Calculated properties

formula; space group; case; method; remark; result
GaN (wurtzite), Ca content 4.17% and Sn content 4.17% of cation sites; -; fully relaxed, single Ga44Ca2Sn2N48 SQS, single domain; PBEsol; not checked against measurements; "piezoelectric coefficient e33 0.84 C/m²; piezoelectric coefficient e31 -0.44 C/m²; piezoelectric coefficient e15 -0.31 C/m²; e31,f -0.68 C/m²"
IrF* dissociation to Ir* and F* on Ir(111) at a preadsorbed B coverage of 23.3 nm⁻²; -; A = 1.03 nm²; harmonic transition-state theory on RPBE//rev-vdW-DF2; "the surface itself rearranges; the search may have missed a lower arrangement of the layer"; "log10 of the forward rate coefficient in s⁻¹ at 200 °C -1.0; log10 of the forward rate coefficient in s⁻¹ at 300 °C 1.3; log10 of the forward rate coefficient in s⁻¹ at 400 °C 2.9; log10 of the reverse reaction rate per site in s⁻¹ at unit coverages and 300 °C -4.6"
dissociation of adsorbed SiH3Cl into adsorbed SiH3 and Cl on CH2CHCH2-precovered Co/Si-terminated CoSi(100) (3.4 CH2CHCH2/nm²); -; A = 1.17 nm²; r2SCAN+rVV10//rev-vdW-DF2; "not checked against measurements; the layer rearranges into a higher form than its reference, and a lower one may exist; it may split as it lands; the slab's lower magnetic state isn't used"; ΔE of reaction with adsorbates at infinite separation -0.36 eV
polar orthorhombic (Pca21) ZrO2 with Sr on 6.25% of the cation sites and Ta on 12.5% of the cation sites; -; stress-free, one quasi-random Zr26Ta4Sr2O64 cell, uniform polarization reversal through the tetragonal structure; LDA; "the same calculation in r2SCAN+rVV10 missed its lab check; probably an upper bound; the tetragonal structure is distorted; real films switch at far lower fields"; "ideal coercive field from the steepest point of the switching energy profile, forward 8.8 MV/cm; backward intrinsic coercive field (maximum-slope estimate from the switching path) 10.1 MV/cm"
a-In-Zn-O (cation ratio In:Zn = 5:1); -; "O atom (bonded to 4 In; 3.85 Å from the defect) at interstitial H (charge +1; as a hydroxyl; nearest metals Zn at 2.5 Å, In at 2.6 Å, In at 2.7 Å, In at 2.9 Å and In at 3.1 Å)"; LAK on r2SCAN geometries; "such values missed their lab check; a learned potential made the glass"; ¹⁷O quadrupolar coupling constant C_Q -1.89 MHz
AlTa2C; P63/mmc, hexagonal; nitrogen diffusing interstitially, rate-limiting saddle for three-dimensional diffusion, N bonded to 6 Ta, with host C atoms pushed off their ideal sites; r2SCAN; -; "lowest of the three local vibrational mode energies of N (host atoms fixed) 64 meV; N vibrational energy ħω (middle of three modes, frozen host lattice) 66 meV; energy of the highest of the three local vibrational modes of N in a frozen host lattice 80 meV"
amorphous SiO2 with 4.1×10¹⁴ OH/cm²; -; "reaction O-H* + O-Ni(acac)* → (O)2Ni* + Hacac (later ligand exchange; following O-H* + Ni(acac)2 → O-Ni(acac)* + Hacac; the grafted Ni is bonded to one O, one OH and one Si of the surface), surface supercell of 1.45 nm²"; HSE06-D3(BJ)//r2SCAN+rVV10; "not checked against measurements; a structure isn't fully relaxed; one patch of a glass that a learned potential made"; reaction energy to the separated products at the best site found 2.12 eV
tetragonal HfO2; -; Ru_i; HSE06; this charge state isn't settled; nearest-neighbour Ru–O distance, charge state +6 1.82 angstrom
MoN; Pnma, orthorhombic; lithium diffusing interstitially, setting with b shortest and a longest; RPBE on r2SCAN geometries; "not checked against measurements; the perfect host can distort, which makes this less sure"; "migration energy along [010] 2.60 eV; upper bound on the migration barrier for three-dimensional diffusion 3.26 eV; formation energy of the highest transition state for Li migration, referenced to bulk Li 5.21 eV"
H/Si0.5Ge0.5(100)-(2×1) with two H per dimer, one on each atom; -; "N atom (in C6H18N3Sn; bonded to 2 C and Sn; one of 3 alike) of the adsorbed product of the step Si-H* + Sn(NMe2)4 → Si-Sn(NMe2)3* + HNMe2, coverage = 0.82/nm2"; r2SCAN ΔSCF on r2SCAN+rVV10 geometries; "not checked against measurements; one random arrangement of the alloy; the product may have lower forms"; "N 1s BE shift vs. N bonded to 2 C and Sn in Sn(NMe2)4(g) -1.36 eV; initial-state N 1s binding-energy shift vs. N bound to 2 C and Sn in gas-phase TDMASn 0.06 eV; core-hole screening contribution to the nitrogen 1s shift relative to N bonded to 2 C and Sn in gaseous Sn(NMe2)4 -1.42 eV"
BH3* → BH2* + H* on Mo(321) already carrying 3.6 × 10¹⁴ N(CH3)2/cm²; -; A = 1.11 nm²; RPBE//rev-vdW-DF2; "not checked against measurements; the layer rearranges into a higher form than its reference, and a lower one may exist"; ΔE of reaction with adsorbates at infinite separation -0.53 eV
VSi2; P6222, hexagonal; C40-type, [2-1-10] tensile loading, transverse and shear stresses relaxed; r2SCAN; run without spin, though a magnetic state lies lower at the highest stress; lowest normal-mode frequency of a small supercell at tensile strain ε = 15% (centre-of-mass translations omitted, negative for an unstable mode) 1.96 THz
glassy AlOF; -; ligand transfer F* + B(CH3)3 → CH3* + BF(CH3)2, which hands CH3 to a top Al atom (originally bonded to 4 F and 2 O), cell area 1.39 nm²; r2SCAN+rVV10; "this method missed its lab check on barriers; includes a rearrangement after desorption; one site of one small amorphous model; the starting site has a lower form"; overall energy barrier, desorption included (largest energy rise from any state to any later state) 1.49 eV
non-crystalline In–Ga–Zn oxide with [In]:[Ga]:[Zn] = 10:1:1; -; "O atom (neighbours In at 2.01 Å (which has 5 O), In at 2.08 Å (6 O); 3.85 Å from the defect) at an O vacancy (charge +2; the missing O was bonded to 2 In and 1 Ga; nearest metals Ga at 1.3 Å, In at 2.4 Å, In at 2.5 Å, Zn at 2.9 Å and In at 3.3 Å)"; HSE06 ΔSCF on r2SCAN geometries; "not checked against measurements; a learned potential made the glass; includes a lasting rearrangement of the glass; without the cell's charged background, about 0.2 eV higher per unit of positive charge"; ΔBE(O 1s) relative to the O mean in the defect-free film -1.12 eV
(0001)-oriented wurtzite Al0.67Sc0.33N between shorted (111)-oriented platinum electrodes; -; 8 cation planes thick, ordered alloy with zigzag chains of the rarer cation, fcc Pt strained to fit the film, abrupt single-domain model, with Hf in place of all the outermost cations at its top interface, polarized toward the top interface, planes counted from the interface that the polarization points away from; r2SCAN+rVV10; not checked against measurements; "layer-projected DOS at the Fermi energy, cation layer 1 0.021 per eV per cation; layer-projected DOS at the Fermi energy, cation layer 2 0.0042 per eV per cation; layer-projected DOS at the Fermi energy, cation layer 3 0.00040 per eV per cation; layer-projected DOS at the Fermi energy, cation layer 4 9.8e-05 per eV per cation; layer-projected DOS at the Fermi energy, cation layer 5 7e-05 per eV per cation; layer-projected DOS at the Fermi energy, cation layer 6 0.00039 per eV per cation"
ZnO:Nb (P6₃mc) with [Nb] = 5.9×10²⁰ cm⁻³ (1.39% of Zn sites); -; supercell with periodic neutral dopants, lattice constants from r2SCAN for the undoped host, m site, no spin-orbit; r2SCAN; "not checked against measurements; another form is close in energy, and other methods may prefer it"; rms electron–impurity matrix element times supercell volume at momentum transfer 0.40 Å⁻¹, 0.54 eV from the band edge 44 eV Å³
Mo(PF3)4* dissociation to Mo(PF3)3* + PF3* on β-Mo2N(001) (Mo/N termination); -; -; harmonic transition-state theory on optB88-vdW//rev-vdW-DF2; the same calculation in rev-vdW-DF2 missed its lab check on barriers; "log10 of the forward rate coefficient in s⁻¹ at 200 °C 12.5; log10 of the forward rate coefficient in s⁻¹ at 300 °C 12.6; log10 of the forward rate coefficient in s⁻¹ at 400 °C 12.7; log10 of the reverse reaction rate per site in s⁻¹ at unit coverages and 300 °C 10.9"
CH3CH2OH* → CH3CHOH* + H* on Ru(0001) already carrying 4.9 × 10¹⁴ C2H5/cm²; -; A = 1.02 nm²; RPBE//rev-vdW-DF2; "the layer has a lower arrangement that the search missed; the barrier may be too high, as the path starts above the reactants' lowest state; the search may have missed a lower arrangement of the layer"; "transition-state energy relative to the separately adsorbed products 0.57 eV; transition-state level on the energy profile, with the gas-phase reactant as zero 1.88 eV; change in transition-state energy from the clean surface, with both energies relative to the gas 1.08 eV"
clean GaAs(001) with the c(4×4)β reconstruction; -; reaction NH2N(CH3)2(g) → NH2* + N(CH3)2* (dissociative adsorption) at the two atoms of one dimer (bare As and bare As), dimer in the middle position of its block, in-plane cell area 1.28 nm²; rev-vdW-DF2//r2SCAN+rVV10; "not checked against measurements; other bonds change too"; reaction energy relative to the separated reactants -0.03 eV
ML MoS2:Cl (Cl in place of S, 1.4 per nm²); -; recoil ejection of Cl from the surface, Cl knocked outward at 0° to the surface normal, no atom higher, 3 Cl-Mo bonds to the substrate, 1.40 nm² supercell at 0 K; r2SCAN molecular dynamics; not checked against measurements; "estimated outward kinetic energy of the ejected Cl atom after a recoil of 3.235 eV 0.21 eV; estimated outward kinetic energy of the ejected Cl atom after a recoil of 4.45 eV 1.38 eV"
α-Ga2O3 (R-3c) with H/(H+O) = 2.08% (1.3×10²¹ cm⁻³); -; regularly spaced neutral dopants, constrained to the pristine r2SCAN cell, no SO coupling; r2SCAN; not checked against measurements; rms electron–impurity matrix element times supercell volume at momentum transfer 0.70 Å⁻¹, 1.31 eV from the band edge 150 eV Å³
amorphous Ga-Zn oxide (Ga:Zn = 5:1); -; "O atom (bonded to 3 Ga; 2.99 Å from the defect) at interstitial H (charge -1; as a hydroxyl; nearest metals Ga at 2.4 Å, Ga at 2.6 Å, Zn at 2.6 Å, Ga at 2.7 Å and Zn at 2.9 Å)"; HSE06 on r2SCAN geometries; "such values missed their lab check; a learned potential made the glass; metals trap two of the electrons; includes a lasting rearrangement of the glass"; ¹⁷O quadrupolar coupling constant C_Q 6.17 MHz
the reaction Si(CH3)3(OC(CH3)(CHC(CH3)(O)))* → Si(CH3)2(OC(CH3)(CHC(CH3)(O)))* + CH3* on Ni(111); -; -; harmonic transition-state theory on rev-vdW-DF2; this method missed its lab check on barriers; "log10 of the forward rate coefficient in s⁻¹ at 200 °C 0.9; log10 of the forward rate coefficient in s⁻¹ at 300 °C 2.8; log10 of the forward rate coefficient in s⁻¹ at 400 °C 4.2; log10 of the reverse reaction rate per site in s⁻¹ at unit coverages and 300 °C -0.5; log10 of the reactive sticking probability at 300 °C -1.2"
single C atom on free-standing graphene with a six-atom, one-ring hole whose 6 edge atoms are each terminated by one H; -; landing-site geometry; r2SCAN+rVV10; bonds of the sheet break open; "distance to the membrane center plane 0.82 angstrom; atoms-in-molecules (Bader) charge of the carbon atom -0.63 e; PAW-sphere magnetic moment of C 0.00 μB; shortest distance from the guest C to the sheet's C 1.30 Å; maximal single-atom displacement in the host sheet 3.32 angstrom; total magnetic moment 0.00 μB"
isolated Mg adatom at the A-type step (square microfacet) of Hf(0001); -; -; r2SCAN+rVV10; "this method missed its lab check on barriers; the slab's magnetism may be an artefact"; "edge-diffusion activation barrier at the lower step edge (hop mechanism) 0.265 eV; Ea for step descent by hopping (initial state at the upper step edge) 0.702 eV; downhill exchange barrier at the step, from the upper edge 1.262 eV"
a-Ga-Zn-O (cation ratio Ga:Zn = 2:1); -; "O atom (neighbours Ga at 1.93 Å (which has 5 O), Zn at 1.97 Å (4 O), Ga at 1.98 Å (4 O), Zn at 2.08 Å (4 O); 2.44 Å from the defect) at interstitial H (charge -1; as H on metal; nearest metals Zn at 1.7 Å, Ga at 1.7 Å, Ga at 2.8 Å, Ga at 3.0 Å and Ga at 3.4 Å)"; HSE06 ΔSCF on r2SCAN geometries; "not checked against measurements; a learned potential made the glass; usually not the lowest form at this charge; without the cell's charged background, about 0.2 eV higher per unit of positive charge"; ΔBE(O 1s) relative to the O mean in the defect-free film -0.15 eV
Si(100)-(2×1), with one F on each dimer atom; -; one impact of a neutral 50 eV Ar atom, incident along the normal, aimed at a point 0.1 Å from the middle of the widest gap between the top atoms, on a line that passes 1.89 Å from Si 1.2 Å below the top and 0.15 Å from Si 2.5 Å below the top, slab at 0 K; r2SCAN molecular dynamics; "the slab is thin for this impact; one trajectory, not a mean"; "E_kin of the remaining atoms at the final time step (543 fs) 2.86 eV; increase in potential energy at the end of the 543 fs run 13.44 eV; final energy loss to the surrounding solid through damping after 543 fs 9.80 eV"
non-crystalline In–Ga–Zn oxide with [In]:[Ga]:[Zn] = 3:2:1; -; O atom (bonded to 2 In, 1 Ga and 1 Zn at 1.86 to 2.27 Å), quenched structure 8, no defects; r2SCAN; "such values missed their lab check; a learned potential made the glass; the sign means little, as η is near 1"; "¹⁷O quadrupolar coupling constant C_Q 2.11 MHz; η (EFG) 0.92"
TaB2; P6/mmm; Nb migration by the interstitial mechanism; r2SCAN; "not checked against measurements; the ideal crystal is unstable in this method"; "in-plane migration barrier, (001) plane 1.37 eV; upper bound on the migration barrier for three-dimensional diffusion 2.50 eV; formation energy of the highest transition state for Nb migration, referenced to bulk Nb 12.43 eV; E_int − E_min, with E_int for the true interstitial and E_min for the lowest-energy form, on a host site 0.09 eV; diffusion barrier between interstitial sites, excluding paths that rest on a host atom's site 2.41 eV"
gaseous PdCpF; -; name: (cyclopentadienyl)fluoropalladium; G0W0@ωB97X-D3(BJ)//ωB97X-D3(BJ); "not checked against measurements; a ground state's spin is unsure"; "ionization energy of occupied level 13, counted from the highest, degenerate levels grouped 13.5 eV; ionization energy of occupied level 14, counted from the highest, degenerate levels grouped 14.2 eV; ionization energy of occupied level 15, counted from the highest, degenerate levels grouped 14.6 eV; ionization energy of occupied level 16, counted from the highest, degenerate levels grouped 14.9 eV; ionization energy of occupied level 17, counted from the highest, degenerate levels grouped 14.9 eV; ionization energy of occupied level 18, counted from the highest, degenerate levels grouped 18.6 eV"
beta-Ga2O3; -; (Ca_Ga + Va_O) complex, global-minimum configuration found for each charge state; DD-r2SCAN; "the supercell may bias an open shell's anisotropy; not checked against measurements"; "lowest eigenvalue of the elastic dipole tensor in charge state +2, with the Fermi level at the VBM (positive for lattice expansion) 2.4 eV; second-largest principal value of the elastic dipole tensor Pij at q = +2 with the Fermi level at the valence band edge (positive sign for expansion) 9.1 eV; largest principal value of the elastic dipole tensor in charge state +2 with the Fermi level at the VBM (positive for lattice expansion) 9.9 eV"
hexagonal La2O3; P-3m1; N on O's site next to Si on La's site, charge +1, spin 1/2, on the O site with 6 La at a mean 2.73 Å, about Cs symmetry, nucleus: Si with 4 O at 1.65 to 1.68 Å, part of the defect, 3.62 Å from the atom with the most spin; PBEsol on HSE06 geometries; this charge is never the stable one; net spin within the atom's Voronoi cell 0.000 electrons